Computed values

kagome Fe3Sn2
functional: r2SCAN+D4
cell volume per atom: 16 Å^3/atom